Calculations on an O atom (bonded to 1 In, 1 Ga and 1 Zn at 1.81 to 2.07 Å) in reduced-density amorphous InGaZnO4 (ρ = 4.75 g cm⁻³) (quenched sample no. 8, free of defects) with DFT-r2SCAN (remark: such values missed their lab check; a learned potential made the glass) yield a ¹⁷O quadrupole coupling C_Q (eQV_zz/h) of 5.10 MHz and a η (EFG) of 0.61.